crystal & space group & system & method & density of states within about 0.2 eV of the Fermi level [states/eV per atom] \\
\hline
Au2Ba8P(010) surface & C2/m, #12 & film 9.9 angstroms in thickness & PBEsol & 1.160 \\
ZnSr4Ba & P4/mmm, #123 & - & HISS & 1.111 \\
TaMo2CN2 & P-6m2 & (11-20) surface, 5.8 Å film & HISS & 0.388 \\
ordered Hf0.2Ti0.8N(110) surface & I4/mmm, #139 & film 8.6 angstroms in thickness & TM & 0.483 \\